With optB88-vdW//rev-vdW-DF2, we obtain for Mo(N(CH3)2)4 adsorbed on Mo(110) precovered with 14.3 Zn per nm² (1.75 nm² cell) (remark: the same calculation in rev-vdW-DF2 missed its lab check on clean surfaces; an adsorbed state may be short-lived; it binds differently on the clean surface) a change in adsorption energy from the clean surface (positive if weaker) of 2.84 eV.
Calculations on CH3OH adsorbed on Ru(0001) precovered with 2.9 tmm per nm² (1.02 nm² cell, tmm: trimethylenemethane) with RPBE//rev-vdW-DF2 (remark: the same calculation in rev-vdW-DF2 missed its lab check on clean surfaces; it binds differently on the clean surface) yield a change in adsorption energy from the clean surface (positive if weaker) of 0.18 eV.
Calculations on RuCl2(CO)3 on Al-terminated RuAl(100) with 14.9 preadsorbed Al atoms per nm² (supercell area of 1.61 nm²) with r²SCAN+rVV10//rev-vdW-DF2 (remark: the same calculation in rev-vdW-DF2 missed its lab check on clean surfaces; the surface itself rearranges; it may split as it lands; an adsorbed state may be short-lived; the layer is metastable; the clean surface's cell may differ in width) yield a change in adsorption energy from the clean surface (positive if weaker) of -0.03 eV.
Calculations on adsorbed SiH2I on a NiSi(111) surface terminated by nickel and silicon and already carrying 1.9 acetylacetonate ligands per square nanometer (1.54 nm² cell, acac: acetylacetonate) with optB88-vdW//rev-vdW-DF2 (remark: the same calculation in rev-vdW-DF2 missed its lab check on clean surfaces; the clean surface's cell may differ in width) yield a change in adsorption energy from the clean surface (positive if weaker) of 0.26 eV.